{"compound": "hexagonal CoAuTa", "space_group": "P6_3/mmc", "method": "r2SCAN", "remark": "without LO-TO splitting", "highest optical phonon frequency at Γ [1/cm]": 219}
{"compound": "Cs2KRbPt2C4", "space_group": "Cm", "system": "-3% biaxial strain in the (010) plane", "method": "r2SCAN", "remark": "without LO-TO splitting", "highest optical phonon frequency at Γ [1/cm]": 1944}